Calculated properties

- Σ29 (730)[001] symmetric tilt grain boundary in fcc Rh: r²SCAN shortest rhodium-rhodium distance 2.34 Å